{"compound": "SiGe", "space_group": "R-3m", "system": "Sb replacing Ge, substitution level 1/14", "method": "WC", "remark": "doubtful: it includes the strain energy of another functional's geometry", "substitution energy E_sub [eV]": 0.91}
{"compound": "Ge4SSe2Te", "space_group": "R3m", "system": "As replacing Se (site 1 of 2), substitution level 1/8", "method": "PBE", "substitution energy E_sub [eV]": 0.82}